Task: estimate the GLLB-SC result for Zr<sub>2</sub>N<sub>2</sub>O [I4/mmm, No. 139] (remark: doubtful).
Answer: directionally averaged hole effective mass (harmonic mean) 0.879 mₑ

Task: estimate the rVV10 result for C<sub>11</sub>H<sub>13</sub>ClN<sub>2</sub>O [P-1, No. 2] (remark: doubtful).
Answer: directionally averaged hole effective mass (harmonic mean) 3.883 mₑ